Simulation summary

| compound | symmetry | case | theory | remark | result |
|---|---|---|---|---|---|
| In3AsP2 | Cc | N replacing P, 4a site at x = 0.38, y = 0.42, z = 0.13, growth conditions giving the lowest defect formation energy | r²SCAN+rVV10 with HSE06 band edges | - | formation energy at the VBM for charge state 0 1.47 eV; formation energy at the VBM for charge state -1 3.24 eV |
| BiRuSe | P21/c | Br replacing Se, at the chemical potential limit most favorable to the defect | r²SCAN with HSE06 band edges | further charges may be stable | formation energy at the VBM for charge state +1 0.87 eV; formation energy at the VBM for charge state 0 1.81 eV |
| Bi4V2O11 | Cm | O vacancy, 2a site at x = 0.92, y = 0, z = 0.75, growth conditions giving the lowest defect formation energy | r²SCAN with HSE06 band edges | further charges may be stable; The perfect crystal gains by a distortion that a defect or a carrier set off in another calculation, so it is probably unstable at 0 K, and these numbers are for the undistorted form | formation energy at the VBM for charge state +2 -4.45 eV; formation energy at the VBM for charge state +1 -2.31 eV |
| SrCuTeF | P4/nmm | I replacing Te, at the chemical potential limit most favorable to the defect | r²SCAN with HSE06 band edges | - | formation energy at the VBM for charge state +1 0.47 eV; formation energy at the VBM for charge state 0 2.64 eV; formation energy at the VBM for charge state -1 4.18 eV |
| TlAgTe | Pnma | antisite Ag on the Tl sublattice, at the chemical potential limit most favorable to the defect | r²SCAN+rVV10 with HSE06 band edges | - | formation energy at the VBM for charge state 0 0.63 eV; formation energy at the VBM for charge state -1 1.71 eV; formation energy at the VBM for charge state -2 2.36 eV |
| Ag2SO3 | P21/c | Cl on O's site, site 4e at 0.31 0.69 0.47, in the growth that favours it most | r²SCAN with HSE06 band edges | further charges may be stable | formation energy at the VBM for charge state +1 0.09 eV; formation energy at the VBM for charge state 0 1.60 eV; formation energy at the VBM for charge state -1 3.83 eV |
| MgHgSe2 | P3m1 | Li on Mg's site, in the growth that favours it most | r²SCAN+rVV10 with HSE06 band edges | - | formation energy at the VBM for charge state 0 0.81 eV; formation energy at the VBM for charge state -1 0.87 eV |
| Ac3Si2S8I | C2/c | antisite S on the Si sublattice, at the chemical potential limit most favorable to the defect | r²SCAN+rVV10 with HSE06 band edges | further charges may be stable | formation energy at the VBM for charge state -4 11.45 eV |
| LaMg2NbN4 | Pmn21 | La vacancy, at the chemical potential limit most favorable to the defect | r²SCAN with HSE06 band edges | further charges may be stable | formation energy at the VBM for charge state -1 8.89 eV; formation energy at the VBM for charge state -2 9.48 eV; formation energy at the VBM for charge state -3 10.87 eV |
| ordered Cd0.5Zn0.5Te | Cm | N replacing Te, 2a site at x = 0.81, y = 0, z = 0.8, growth conditions giving the lowest defect formation energy | r²SCAN+rVV10 with HSE06 band edges | - | formation energy at the VBM for charge state 0 2.95 eV; formation energy at the VBM for charge state -1 3.01 eV |
| Mg2Al2Se5 | P-3m1 | Li replacing Mg, at the chemical potential limit most favorable to the defect | r²SCAN+rVV10 with HSE06 band edges | further charges may be stable | formation energy at the VBM for charge state +1 1.29 eV; formation energy at the VBM for charge state 0 0.92 eV; formation energy at the VBM for charge state -1 1.49 eV |
| Sr3Ga2O6 | I4/mmm | La replacing Sr, 2a site at x = 0, y = 0, z = 0, growth conditions giving the lowest defect formation energy | r²SCAN with HSE06 band edges | - | formation energy at the VBM for charge state +1 -2.62 eV; formation energy at the VBM for charge state 0 0.21 eV |
| Sr2ZnN2 | I4/mmm | antisite Zn on the N sublattice, at the chemical potential limit most favorable to the defect | r²SCAN with HSE06 band edges | - | formation energy at the VBM for charge state +1 1.20 eV; formation energy at the VBM for charge state 0 2.50 eV; formation energy at the VBM for charge state -1 4.06 eV; formation energy at the VBM for charge state -2 6.29 eV |
| BaNiO2 | Cmcm | Cl replacing O, at the chemical potential limit most favorable to the defect | r²SCAN with HSE06 band edges | - | formation energy at the VBM for charge state +1 1.31 eV; formation energy at the VBM for charge state 0 2.60 eV; formation energy at the VBM for charge state -1 4.62 eV |
| Rb3Ac2BiS6 | C2/m | Rb on Ac's site, in the growth that favours it most | r²SCAN+rVV10 with HSE06 band edges | further charges may be stable | formation energy at the VBM for charge state 0 2.63 eV; formation energy at the VBM for charge state -1 2.75 eV; formation energy at the VBM for charge state -2 3.58 eV |
| CuGaSeS | I212121 | Mg replacing Ga, at the chemical potential limit most favorable to the defect | r²SCAN with HSE06 band edges | - | formation energy at the VBM for charge state 0 0.97 eV; formation energy at the VBM for charge state -1 1.03 eV |
| YBO2Se | Cmc21 | Si replacing B, at the chemical potential limit most favorable to the defect | r²SCAN with HSE06 band edges | - | formation energy at the VBM for charge state +1 1.09 eV; formation energy at the VBM for charge state 0 2.52 eV; formation energy at the VBM for charge state -1 4.16 eV |
| Ca6SnO8 | Fm-3m | Cl replacing O, Wyckoff 24e, fractional coordinates (0.22, 0, 0), defect formation energy minimized over allowed chemical potentials | r²SCAN with HSE06 band edges | further charges may be stable | formation energy at the VBM for charge state +1 -1.77 eV; formation energy at the VBM for charge state 0 2.10 eV; formation energy at the VBM for charge state -1 5.83 eV |
| LiGeBO4 | I-4 | B vacancy, at the chemical potential limit most favorable to the defect | r²SCAN with HSE06 band edges | further charges may be stable | formation energy at the VBM for charge state +3 2.98 eV; formation energy at the VBM for charge state +2 3.31 eV; formation energy at the VBM for charge state +1 3.60 eV; formation energy at the VBM for charge state 0 5.96 eV; formation energy at the VBM for charge state -1 8.71 eV; formation energy at the VBM for charge state -2 11.51 eV |
| CuNb3O8 | P21/c | O vacancy, site 4e at 0.15 0.07 0.45, in the growth that favours it most | r²SCAN with HSE06 band edges | further charges may be stable | formation energy at the VBM for charge state +2 1.78 eV; formation energy at the VBM for charge state 0 3.73 eV; formation energy at the VBM for charge state -2 6.57 eV |
| Bi3In4S10 | P-1 | Se replacing S, 2i, frac. coords. 0.37 0.52 0.9, growth conditions minimizing the defect's E_form | r²SCAN with HSE06 band edges | - | formation energy at the VBM for charge state +2 -1.25 eV; formation energy at the VBM for charge state +1 -0.34 eV; formation energy at the VBM for charge state 0 -0.01 eV |
| KTlO2 | R-3m | O vacancy, at the chemical potential limit most favorable to the defect | r²SCAN with HSE06 band edges | - | formation energy at the VBM for charge state +2 -2.36 eV |
| copper zinc tin sulfide | Pmn21 | Al replacing Sn, at the chemical potential limit most favorable to the defect | r²SCAN with HSE06 band edges | - | formation energy at the VBM for charge state 0 0.81 eV; formation energy at the VBM for charge state -1 0.88 eV |
| sphalerite zinc telluride | - | interstitial Cr, at the chemical potential limit most favorable to the defect | r²SCAN+rVV10 with HSE06 band edges | - | formation energy at the VBM for charge state +3 1.11 eV; formation energy at the VBM for charge state +2 0.43 eV; formation energy at the VBM for charge state +1 0.63 eV |